Calculated properties

HSE06 predicts that MgLiCl₂Br (#11) has a calculated E_g (direct) of 6.167 eV.
HSE06 gives a (11-20) film of KScSe2 (about 14 Å thick (on the ordered crystal's own axes), with Rb for the outermost K) a calculated E_g (direct) of 2.406 eV.